First-principles data

DFT (PBEsol) gives triclinic Cl3 Cu1 I1 Ni1 (space group P1, triclinic) (remark: not the ground state) a heat of formation of -0.45 eV per atom.